Calculated properties

r2SCAN run on Pd-Pt-Ag compound Pd₃Pt₆Ag in P-3m1 finished: saturation magnetization = 0.15 T, spin polarisation at the Fermi level = -27 %
r2SCAN run on La4FeZn in C2/c finished: saturation magnetization = 0.056 T, spin polarisation at the Fermi level = -13 %